Simulation summary

We ran r²SCAN on AlSb (F-43m) at a substitutional Mg doping level of 5.4×10²⁰ cm⁻³ (Al-site dopant fraction x = 3.12%) (uncharged dopants in a regular array, lattice held at its r2SCAN+rVV10 size and shape before doping, -43m symmetry at the dopant) (remark: not checked against measurements) and found that its mean nearest-neighbor distance of Mg is 2.746 Å, its displacement of Mg from the lattice site is 0.00 Å and its mean nearest-neighbor distance of the replaced atom in the undoped host is 2.667 Å.
We ran r²SCAN on Si3Ge (P-4m2) with Mg on 2.08% of the Si sites (7.5×10²⁰ cm⁻³) (ordered alloy, periodic array of neutral dopants, site beside 2 Si and 2 Ge, at the undoped r2SCAN lattice, site symmetry mm2) (remark: not checked against measurements) and found that its mean nearest-neighbor distance of Mg is 2.550 Å, its shortest nearest-neighbor distance of Mg is 2.545 Å, its longest nearest-neighbor distance of Mg is 2.556 Å, its displacement of Mg from the lattice site is 0.04 Å, its mean nearest-neighbor distance of the replaced atom in the undoped host is 2.379 Å and its mean linear lattice strain if the cell were freed is 0.266 %.